Calculated properties

Compound; Space group; System; Theory; Magnetization M [μ_B/atom]
Nb₃V₃C₄; P4mm; under 2.5 GPa pressure; AM05; 0.12